| Formula | System | Method | Remark | Lower estimate of log10 of the relative uptake rate, Ru(0001) vs. InGaZnO4, at T = 250 °C | Lower estimate of log10 of the relative uptake rate, Ru(0001) vs. InGaZnO4, at T = 350 °C | Orders of magnitude by which uptake on Ru(0001) is faster than on InGaZnO4 at 250 °C, upper limit | Orders of magnitude by which uptake on Ru(0001) is faster than on InGaZnO4 at 350 °C, upper limit |
|---|---|---|---|---|---|---|---|
| bare Ru(0001) vs. a-InGaZnO4 (6.9 OH/nm²) | initial uptake of tricarbonyl(trimethylenemethane)ruthenium with no inhibitor, precursor gas at 10 Pa | transition-state theory on r²SCAN+rVV10 (no better than guessing on published processes) | this method missed its lab check on sticking probabilities; first steps on ideal surfaces, not a film's selectivity; one patch of a glass that a learned potential made; the limits are for a further step that takes 1 s or no time; the slab has a lower form; this approach missed its lab check on selectivity; uptake on InGaZnO4 may be too low; uptake on Ru(0001) may be too high | 8.3 | 7.7 | 11.3 | 10.6 |